DFT results

| compound | functional | remark | reaction energy with each species adsorbed separately [eV] |
|---|---|---|---|
| elementary step MoO(C2H5)Cl2* + H* → MoOCl2* + C2H6* on Mo(110) | r2SCAN+rVV10//rev-vdW-DF2 | this method puts whole depositions too far uphill | 0.67 |
| reaction Ru(EtCp)* → Ru* + (EtCp)* on Ru(10-11) | RPBE//rev-vdW-DF2 | this method puts whole depositions too far uphill | 0.61 |